## orthorhombic CuNbS3 (copper niobium sulfide) (Pnma), S vacancy (V_S), site 4c at 0.42 0.25 0.67, in the growth that favours it most
r2SCAN with HSE06 band edges results
remark: further charges may be stable
formation energy with Fermi level at valence band top (charge +2): 0.11 eV
formation energy with Fermi level at valence band top (charge +1): 0.90 eV
formation energy with Fermi level at valence band top (charge 0): 1.85 eV

## rhombohedral La6MoO12 (lanthanum molybdenum oxide) (R-3), Nb incorporated on the Mo sublattice (Nb_Mo)
r2SCAN with HSE06 band edges results
unpaired electrons (charge +1): 0.00
unpaired electrons (charge 0): 1
unpaired electrons (charge -1): 0.00